DFT results

At the r²SCAN+rVV10 level, Cs₂SrCeSe₄ (space group P2/m) shows a conduction-band density-of-states effective mass of 25 m_e, a conduction-band effective DOS at 300 K of 3.1e+21 cm⁻³, a gap to the next-higher conduction band of 0.00 eV, a hole effective mass of 0.99 m_e, a hole density-of-states effective mass of 0.93 m_e and an effective density of states at the valence band edge at 300 K of 2.3e+19 cm⁻³.